clean TiN(100) surface, full inhibitor layer of butyl(dimethylamino)dimethylsilane (bound by SiMe2(nBu)(NMe2) → SiC8H20N* + ½ H2), 1.78 nm² cell, 1.7 molecules per nm²
functional: r²SCAN+rVV10
remark: this method missed its lab check on layers' densities and losses; this layer may not form
mean reaction energy per molecule: -1.23 eV
reaction energy of putting back the most weakly held molecule: -1.05 eV

dissociation of Al(N(CH3)2)2F* into Al(N(CH3)2)2* and F* on Al-terminated γ-TiAl(110)
functional: r²SCAN+rVV10//rev-vdW-DF2
remark: the same calculation in rev-vdW-DF2 missed its lab check; the slab's lower magnetic state isn't used
activation barrier from the adsorbed reactant: 0.79 eV
energy of the transition state relative to the gas-phase reactant: -2.41 eV

the reaction Mo(PhEt)2* → Mo(cyclo[C(CHCH3)CHCHCHCHCH])(PhEt)* + H* on Mo(110) precovered with 9.1 H per nm², 1.75 nm² cell, PhEt: ethylbenzene
functional: harmonic transition-state theory on rev-vdW-DF2
remark: this method missed its lab check on clean surfaces' barriers; any barrier to entering the layer is left out; may be too fast, as any rise to the separated fragments isn't counted
log10 of the reaction probability per collision from the gas (300 °C, if the layer doesn't block it): 0.0

gaseous Zr(OEt), name: ethoxozirconium
functional: r²SCAN-D4//ωB97X-D3(BJ)
electronic energy of the quartet relative to the doublet: 0.07 eV

OH-terminated amorphous InGaZnO4 (6.9 OH/nm²), reaction O-H* + O-Zr(C5H5)(NMe2)2* → (O)2Zr(C5H5)(NMe2)* + HNMe2 (later ligand exchange; following O-H* + ZrCp(NMe2)3 → O-Zr(C5H5)(NMe2)2* + HNMe2; the grafted Zr is bonded to two O of the surface), 1.16 nm² cell
functional: transition-state theory on rev-vdW-DF2//r²SCAN+rVV10
remark: r2SCAN+rVV10 missed its lab check on barriers; a higher saddle may lie on the way; may be largely strain; one patch of a glass that a learned potential made; the products lie above the transition state
log10 of the rate constant of crossing the barrier in s⁻¹ (100 °C): 2.8
log10 of the rate constant of crossing the barrier in s⁻¹ (200 °C): 4.8
log10 of the rate constant of crossing the barrier in s⁻¹ (300 °C): 6.2
log10 of the rate constant of crossing the barrier in s⁻¹ (400 °C): 7.1

dissociation of adsorbed AlH2Cl into adsorbed AlH2 and Cl on Ir(111)
functional: RPBE//rev-vdW-DF2
remark: a bond is so stretched that an adsorbate may be little more than its pieces; the barrier may be far too high, as the path may not begin at the reactant's lowest pose
activation barrier from the adsorbed reactant: 1.59 eV

the gas-phase reaction Te(OMe)2 → Te(OMe) + OMe
functional: PBE0-D3(BJ)
Te-O distance to the leaving ligand in the reactant: 1.944 Å
total Wiberg-Mayer bond order to the leaving ligand: 0.82
relaxed force constant of the bond that breaks: 327 N/m
Bader charge on the leaving ligand in the reactant: -0.56 e
electronic dissociation energy to unrelaxed fragments: 250 kJ/mol

reaction Ru(acac)(CO)2* → Ru(acac)(CO)* + CO* on Al-terminated RuAl(100), acac: acetylacetonate
functional: rev-vdW-DF2
remark: this method missed its lab check
activation barrier from the adsorbed reactant: 1.63 eV

amorphous indium gallium oxide with an atomic In:Ga ratio of 3:1, Ga atom (neighbours O at 1.81, 1.85, 1.86 and 1.86 Å; nearest metal Ga at 3.15 Å; 3.82 Å from the defect) at an O vacancy (charge +2; the missing O was bonded to 3 In and 1 Ga; nearest metals In at 2.4 Å, In at 2.4 Å, In at 2.7 Å, Ga at 3.0 Å and Ga at 3.5 Å)
functional: HSE06 ΔSCF on r²SCAN geometries
remark: not checked against measurements; a learned potential made the glass; includes a lasting rearrangement of the glass; without the cell's charged background, about 0.2 eV higher per unit of positive charge
core-level Ga 2p binding-energy shift (relative to its element's mean in the defect-free film): -0.64 eV

decomposition of adsorbed Al(CH3)I2 to adsorbed AlI2 and adsorbed CH3 on the Cu(111) surface
functional: RPBE//rev-vdW-DF2
activation barrier from the adsorbed reactant: 1.20 eV
energy of the transition state relative to the gas-phase reactant: 0.34 eV

P substituting for Ni at the coincidence interface of NiAl(110) with Ru(0001), one solute atom per 0.93 nm², matched at 8:15 surface cells, rotated by 30°, Ru strained by -0.2% and -2.2%
functional: DFT-r2SCAN
remark: this method missed its lab check; an idealized interface, with no sites tried inside the Ru; the conductor would break within itself first
Rice-Wang change in the work of separation per solute atom (negative if embrittling) (solute on the NiAl fracture surface): 0.18 eV
change in the work of separation per area (solute on the NiAl fracture surface): 0.03 J/m²

B2 AgMg (Pm-3m), r2SCAN structure
functional: PBEsol + Boltzmann transport with a constant relaxation time
remark: the same calculation in r2SCAN missed its lab check on Hall coefficients for a constant mean free path
ordinary weak-field Hall coefficient at 295 K (negative if electron-like): -0.068 ×10⁻¹⁰ m³/C